Calculations on Y4FeGa12 (space group Im-3m) with PBE yield a site magnetic moment (max.) of 1.54 Bohr magnetons, a saturation magnetisation μ_0M_s of 0.05 T, a magnitude of the spin polarisation of the Fermi-level density of states of 33 % and an energy change from FM to the most stable non-FM ordering of 22 meV per magnetic atom.
Calculations on FeB<sub>2</sub>O<sub>4</sub> (space group I-42d, no. 122) with r2SCAN+U (remark: the magnetic order is undecided) yield a site magnetic moment (max.) of 3.49 Bohr magnetons, a saturation magnetisation μ_0M_s of 0.24 T and an energy change from FM to the most stable non-FM ordering of -2 meV per magnetic atom.
With r2SCAN+U, we obtain for NiScF<sub>6</sub> (space group R-3, no. 148) a site magnetic moment (max.) of 2.27 Bohr magnetons, a saturation magnetisation μ_0M_s of 0.00 T and an energy change from FM to the most stable non-FM ordering of -3 meV per magnetic atom.
Calculations on GdScSb (space group P4/nmm, no. 129) with r²SCAN yield a site magnetic moment (max.) of 7.35 Bohr magnetons, a saturation magnetisation μ_0M_s of 0.07 T, a magnitude of the spin polarisation of the Fermi-level density of states of 42 % and an energy change from FM to the most stable non-FM ordering of -40 meV per magnetic atom.
With r2SCAN+rVV10, we obtain for chromium monosulfide (space group Cccm, no. 66) a site magnetic moment (max.) of 3.29 Bohr magnetons, a saturation magnetisation μ_0M_s of 0.00 T and an energy change from FM to the most stable non-FM ordering of -19 meV per magnetic atom. As measured, CrS (C2/c) has an ordered moment of 3.4 μB (for Cr, 77 K).
Calculations on AgSO4 (space group C2/c) with r²SCAN yield a site magnetic moment (max.) of 0.43 Bohr magnetons, a saturation magnetisation μ_0M_s of 0.00 T and an energy change from FM to the most stable non-FM ordering of -45 meV per magnetic atom.
With r2SCAN+U, we obtain for LiMn<sub>2</sub>(PO<sub>4</sub>)<sub>2</sub> (space group C2, no. 5) a site magnetic moment (max.) of 4.13 Bohr magnetons, a saturation magnetisation μ_0M_s of 0.62 T and an energy change from FM to the most stable non-FM ordering of 2 meV per magnetic atom.
With r2SCAN+rVV10, we obtain for RbTcF<sub>4</sub> (space group C2/c, no. 15) a site magnetic moment (max.) of 1.19 Bohr magnetons, a saturation magnetisation μ_0M_s of 0.00 T and an energy change from FM to the most stable non-FM ordering of -16 meV per magnetic atom.
Calculations on Sr<sub>2</sub>Eu<sub>2</sub>Bi<sub>2</sub>O (space group I4/mmm, no. 139) with r²SCAN yield a site magnetic moment (max.) of 6.69 Bohr magnetons, a saturation magnetisation μ_0M_s of 0.76 T, a magnitude of the spin polarisation of the Fermi-level density of states of 100 % and an energy change from FM to the most stable non-FM ordering of 0.0 meV per magnetic atom.
Calculations on RbPdF3 (space group Pm-3m) with r²SCAN yield a site magnetic moment (max.) of 1.22 Bohr magnetons, a saturation magnetisation μ_0M_s of 0.00 T and an energy change from FM to the most stable non-FM ordering of -382 meV per magnetic atom.
Calculations on Fe<sub>5</sub>GeB<sub>2</sub> (space group I4/mcm, no. 140) with r²SCAN yield a site magnetic moment (max.) of 2.63 Bohr magnetons, a saturation magnetisation μ_0M_s of 1.65 T, a magnitude of the spin polarisation of the Fermi-level density of states of 44 % and an energy change from FM to the most stable non-FM ordering of 23 meV per magnetic atom.
With r2SCAN+U, we obtain for BaCo3O6 (space group R-3) a site magnetic moment (max.) of 1.05 Bohr magnetons, a saturation magnetisation μ_0M_s of 0.00 T and an energy change from FM to the most stable non-FM ordering of -3 meV per magnetic atom.
Calculations on Fe<sub>8</sub>Si<sub>3</sub>O<sub>16</sub> (space group P1, no. 1) with r2SCAN+U yield a site magnetic moment (max.) of 3.93 Bohr magnetons, a saturation magnetisation μ_0M_s of 1.09 T and an energy change from FM to the most stable non-FM ordering of -87 meV per magnetic atom.
Calculations on CsMnSe<sub>2</sub> (space group I-4m2, no. 119) with r2SCAN+rVV10 yield a site magnetic moment (max.) of 3.93 Bohr magnetons, a saturation magnetisation μ_0M_s of 0.39 T, a magnitude of the spin polarisation of the Fermi-level density of states of 100 % and an energy change from FM to the most stable non-FM ordering of 18 meV per magnetic atom.
With r²SCAN, we obtain for Li5Mn3Sb4 (space group I-42m) a site magnetic moment (max.) of 4.38 Bohr magnetons, a saturation magnetisation μ_0M_s of 0.60 T, a magnitude of the spin polarisation of the Fermi-level density of states of 100 % and an energy change from FM to the most stable non-FM ordering of 20 meV per magnetic atom.
Calculations on elpasolite Rb<sub>2</sub>KFeF<sub>6</sub> with r2SCAN+U (remark: the magnetic order is undecided) yield a site magnetic moment (max.) of 4.09 Bohr magnetons, a saturation magnetisation μ_0M_s of 0.33 T and an energy change from FM to the most stable non-FM ordering of 0.0 meV per magnetic atom.